Ga/P co-doped tetragonal Hf0.5Zr0.5O2 (P42/nmc) with 3.12% Ga and 3.12% P on the cation sites (fully relaxed, single Hf15Zr15GaPO64 SQS) was studied in r²SCAN+rVV10, where its effective coordination number around P equals 4.0, its d_mean(P), bond length equals 1.564 angstrom, its effective coordination number around O equals 3.1 and its d_mean(O), bond length equals 2.092 angstrom.